{"formula": "MoAlB MAB phase (001)", "case": "4.6 Å film", "xc": "DFT (PBEsol)", "mean distance to the nearest neighbour [Å]": 2.133, "distance between the film's outermost nuclei [Å]": 3.291, "shortest distance between two atoms [Å]": 1.744}
{"formula": "orthorhombic CaSn (010)", "sg": "No. 63", "case": "5.6 Å film", "xc": "DFT-LDA", "mean distance to the nearest neighbour [Å]": 3.058, "distance between the film's outermost nuclei [Å]": 2.806, "shortest distance between two atoms [Å]": 2.926}
{"formula": "beta-Y2Si2O7", "sg": "C2/m", "case": "(110) surface, 10.7 Å film", "xc": "DFT (PBEsol)", "mean distance to the nearest neighbour [Å]": 1.744, "distance between the film's outermost nuclei [Å]": 9.642, "shortest distance between two atoms [Å]": 1.628}
{"formula": "rhombohedral CdSiP₂ (cadmium silicon diphosphide)", "sg": "No. 160", "case": "(112̄0) surface, 3.9 Å film", "xc": "DFT (PBEsol)", "mean distance to the nearest neighbour [Å]": 2.249, "distance between the film's outermost nuclei [Å]": 2.982, "shortest distance between two atoms [Å]": 2.161}
{"formula": "CsCl-type CoTi (110)", "case": "12.7 Å film", "xc": "DFT (PBE)", "mean distance to the nearest neighbour [Å]": 2.516, "distance between the film's outermost nuclei [Å]": 10.65, "shortest distance between two atoms [Å]": 2.380}
{"formula": "monoclinic Mo₃S₄Se₂", "sg": "No. 8", "case": "isolated sheet, 2 layers", "xc": "PBE+D3(BJ)", "mean distance to the nearest neighbour [Å]": 2.427, "height between the outermost atoms [Å]": 9.473, "mean spacing of the layers [Å]": 6.177}
{"formula": "wolframite-type scandium orthotantalate (001)", "sg": "No. 13", "case": "10.3 Å film", "xc": "DFT (PBE)", "mean distance to the nearest neighbour [Å]": 1.942, "distance between the film's outermost nuclei [Å]": 9.426, "shortest distance between two atoms [Å]": 1.848}
{"formula": "rhombohedral Sc₂CSe (112̄0)", "sg": "No. 160", "case": "9.5 Å film", "xc": "DFT (PBE)", "mean distance to the nearest neighbour [Å]": 2.215, "distance between the film's outermost nuclei [Å]": 8.579, "shortest distance between two atoms [Å]": 1.984}
{"formula": "monoclinic BeHg₂Zn (001)", "sg": "No. 4", "case": "18.8 Å film", "xc": "DFT (PBEsol)", "mean distance to the nearest neighbour [Å]": 2.387, "distance between the film's outermost nuclei [Å]": 19.00, "shortest distance between two atoms [Å]": 2.330}
{"formula": "Pd", "case": "(111) film, about 11 Å thick, with Ni for the outermost Pd", "xc": "DFT (PBEsol)", "mean distance to the nearest neighbour [Å]": 2.572, "height between the outermost atoms [Å]": 8.449, "distance from a replaced site to the nearest atom of the rest of the film [Å]": 2.529}
{"formula": "trigonal ordered Hf₀.₇₅Zr₀.₂₅S₂", "sg": "No. 164", "case": "isolated sheet, 2 layers", "xc": "PBE+D3(BJ)", "mean distance to the nearest neighbour [Å]": 2.540, "height between the outermost atoms [Å]": 8.684, "mean spacing of the layers [Å]": 5.774}
{"formula": "GeSnO4", "sg": "Cmmm", "case": "(010) surface, 13.1 Å film", "xc": "DFT (PBEsol)", "mean distance to the nearest neighbour [Å]": 1.932, "distance between the film's outermost nuclei [Å]": 12.46, "shortest distance between two atoms [Å]": 1.849}
{"formula": "rhombohedral aluminium carbide (112̄0)", "case": "8.3 Å film", "xc": "DFT (PBEsol)", "mean distance to the nearest neighbour [Å]": 1.958, "distance between the film's outermost nuclei [Å]": 6.879, "shortest distance between two atoms [Å]": 1.921}
{"formula": "orthorhombic B₃N₂As (100)", "sg": "No. 44", "case": "5.7 Å film", "xc": "DFT (PBE)", "mean distance to the nearest neighbour [Å]": 1.535, "distance between the film's outermost nuclei [Å]": 8.094, "shortest distance between two atoms [Å]": 1.426}
{"formula": "MgZnSSe", "sg": "P3m1", "case": "(11-20) surface, 4.1 Å film", "xc": "DFT (PBE)", "mean distance to the nearest neighbour [Å]": 2.334, "distance between the film's outermost nuclei [Å]": 2.418, "shortest distance between two atoms [Å]": 2.280}
{"formula": "trigonal B₂S₂Te", "sg": "No. 164", "case": "isolated sheet, 3 layers", "xc": "PBE+D3(BJ)", "mean distance to the nearest neighbour [Å]": 2.044, "height between the outermost atoms [Å]": 25.57, "mean spacing of the layers [Å]": 9.544}